Computed values

crystal & space group & system & method & result \\
\hline
NiNbGe2 & P4/nmm, no. 129 & ferromagnetic & OFR2 & net magnetization 0.11 μB per atom \\
CoNi3Cu4 & I4/mmm, no. 139 & pressure: 15 GPa & PBEsol & density of states within about 0.2 eV of the Fermi energy 1.209 states/eV per atom; spin polarization near the Fermi level -60.81 %; maximum site-projected spin moment 1.571 μ_B \\